Computed values

Formula & Symmetry & Case & Theory & Result \\
\hline
Sn₃PtS₇Te & R3m & +2% uniaxial strain along [0001] & DFT (PBEsol) & electron effective mass m* 0.91 m_e \\
HfPtS4 & C2/m & - & r2SCAN+D3(BJ) & ⟨d⟩ from the S site to its 3 NNs 2.473 Å \\
ScAsRu₂O₆ & C2/m & - & DFT (r2SCAN) & density 6.229 g/cc; mean distance to the closest neighbouring atom 2.027 Å; unit-cell parameter a 4.817 Å; b-axis lattice constant 6.149 Å; c lattice constant 7.609 Å; conventional-cell β 98.47 degrees \\
W₂Mo₂Ni & P1 & - & DFT (r2SCAN) & cell volume per atom 15 Å³ per atom \\